wurtzite Al0.75Sc0.25N with P on 8.33% of the anion sites (stress-free, one quasi-random Al36Sc12P4N44 cell, uniform polarization reversal through the layered hexagonal structure) was studied in r2SCAN+rVV10 (remark: not checked against measurements), where its polarization reversal barrier equals 217.1 meV per formula unit, its energy difference between the reversed and initial states at fixed dopant positions equals 35.1 meV per formula unit and its spontaneous polarization Ps (half the switched charge along c) equals 105.2 μC/cm². polar orthorhombic (Pca21) HfO2 ((111) film, -2% biaxial strain, homogeneous switching via the tetragonal phase) was studied in DFT (PBEsol) (remark: not checked against measurements), where its polarization reversal barrier equals 64.6 meV per formula unit and its spontaneous polarization Ps (half the switched charge along c) equals 58.3 μC/cm². wurtzite AlN alloyed with Sc at 25% of the cation sites ((0001)-oriented film at +3% epitaxial strain, biaxial, one Al36Sc12N48 special quasirandom structure, uniform switching through the hexagonal layered (h-BN-type) phase) was studied in r2SCAN+rVV10 (remark: not checked against measurements), where its polarization reversal barrier equals 101.2 meV per formula unit and its energy difference between the reversed and initial states at fixed dopant positions equals 3.2 meV per formula unit. Within DFT (PBEsol), polar orthorhombic (Pca21) Hf0.5Zr0.5O2 with Al on 3.12% of the cation sites and Ta on 3.12% of the cation sites (zero stress, single Hf15Zr15AlTaO64 SQS, homogeneous polarization switching via Pbcm, O ions crossing the cation planes) (remark: not checked against measurements) is found to have a polarization reversal barrier of 148.4 meV per formula unit, an energy difference between the reversed and initial states at fixed dopant positions of -1.1 meV per formula unit and a spontaneous polarization Ps (half the switched charge along c) of 70.0 μC/cm². Within DFT (r2SCAN), wurtzite AlN with Zn on 8.33% of the cation sites and Hf on 8.33% of the cation sites (stress-free, one quasi-random Al40Zn4Hf4N48 cell, lowest unconstrained path found for polarization reversal in 48 formula units) (remark: not checked against measurements) is found to have a polarization reversal barrier of 80.4 meV per formula unit. Within HSE06 on r2SCAN+rVV10 geometries, polar orthorhombic (Pca21) HfO2 with Y on 12.5% of the cation sites and Ta on 12.5% of the cation sites (unstressed, one Hf24Y4Ta4O64 SQS, +P to −P along the lowest unconstrained path located, 32 f.u. switched) (remark: not checked against measurements) is found to have a polarization reversal barrier of 34.0 meV per formula unit. wurtzite-structure AlN containing 4.17 at.% beryllium and 4.17 at.% hafnium relative to total cations (unstressed, one Al44Be2Hf2N48 SQS, +P to −P along the lowest unconstrained path located, 48 f.u. switched) was studied in DFT (PBEsol) (remark: not checked against measurements), where its polarization reversal barrier equals 81.5 meV per formula unit. Within r2SCAN+rVV10, wurtzite GaN alloyed with Lu at 4.17% of the cation sites (unstressed, one Ga46Lu2N48 SQS, +P to −P along the lowest unconstrained path located, 48 f.u. switched) (remark: not checked against measurements) is found to have a polarization reversal barrier of 114.9 meV per formula unit. polar orthorhombic (Pca21) Hf0.5Zr0.5O2 ((001) film, in-plane biaxial strain +2%, a single quasi-random Hf16Zr16O64 configuration, best (lowest) unconstrained path found for reversing P in 32 f.u.) was studied in DFT-LDA (remark: not checked against measurements; the path passes a structure below both polar states; its saddle is one of uniform reversal), where its polarization reversal barrier equals 27.0 meV per formula unit. Within DFT (r2SCAN), polar orthorhombic (Pca21) ZrO2 with Ti on 6.25% of the cation sites ((001) film at +1% biaxial strain, one quasi-random Zr30Ti2O64 cell, uniform polarization reversal with the polar and spacer layers swapping roles) (remark: not checked against measurements) is found to have a polarization reversal barrier of 10.0 meV per formula unit, an energy difference between the reversed and initial states at fixed dopant positions of 0.0 meV per formula unit and a spontaneous polarization Ps (half the switched charge along c) of 43.2 μC/cm². Hf0.5Zr0.5O2:Ti (Pca2₁, Ti on 6.25% of cation sites) (film orientation (001), biaxial strain -1%, one Hf15Zr15Ti2O64 SQS, switching path: uniform, polar ↔ spacer layer swap) was studied in DFT (r2SCAN) (remark: not checked against measurements), where its polarization reversal barrier equals 60.9 meV per formula unit, its energy difference between the reversed and initial states at fixed dopant positions equals 0.1 meV per formula unit and its spontaneous polarization Ps (half the switched charge along c) equals 55.1 μC/cm². wurtzite-structure GaN containing 8.33 at.% magnesium and 8.33 at.% silicon relative to total cations (zero stress, one Ga40Mg4Si4N48 SQS supercell, coherent switching path through the planar layered-hexagonal structure) was studied in DFT-LDA (remark: not checked against measurements), where its polarization reversal barrier equals 428.2 meV per formula unit, its energy difference between the reversed and initial states at fixed dopant positions equals 2.1 meV per formula unit and its spontaneous polarization Ps (half the switched charge along c) equals 137.2 μC/cm². Within r2SCAN+rVV10, Pca2_1 Hf0.5Zr0.5O2:(Y,Ti) with 6.25% Y and 3.12% Ti on the cation sublattice and 1.56% charge-compensating V_O on the O sublattice (fully relaxed, one Zr15Hf14Y2TiO63 SQS, uniform switching through the tetragonal P4_2/nmc structure) (remark: not checked against measurements) is found to have a polarization reversal barrier of 33.7 meV per formula unit, an energy difference between the reversed and initial states at fixed dopant positions of 2.6 meV per formula unit and a spontaneous polarization Ps (half the switched charge along c) of 48.4 μC/cm². wurtzite-structure AlN containing 8.33 at.% magnesium and 8.33 at.% silicon relative to total cations (zero stress, one Al40Mg4Si4N48 SQS supercell, coherent switching path through the planar layered-hexagonal structure) was studied in DFT (r2SCAN) (remark: not checked against measurements), where its polarization reversal barrier equals 229.3 meV per formula unit, its energy difference between the reversed and initial states at fixed dopant positions equals 2.1 meV per formula unit and its spontaneous polarization Ps (half the switched charge along c) equals 135.0 μC/cm². wurtzite Al0.75Sc0.25N with Ga on 16.7% of the cation sites ((0001) film at -1% biaxial strain, one quasi-random Al28Sc12Ga8N48 cell, uniform polarization reversal through the layered hexagonal structure) was studied in HSE06 on r2SCAN+rVV10 geometries (remark: not checked against measurements), where its polarization reversal barrier equals 403.3 meV per formula unit. Within HSE06 on r2SCAN+rVV10 geometries, wurtzite GaN with Ca on 25% of the cation sites and Si on 25% of the cation sites (stress-free, one quasi-random Ga24Ca12Si12N48 cell, uniform polarization reversal through the layered hexagonal structure) (remark: not checked against measurements) is found to have a polarization reversal barrier of 362.0 meV per formula unit.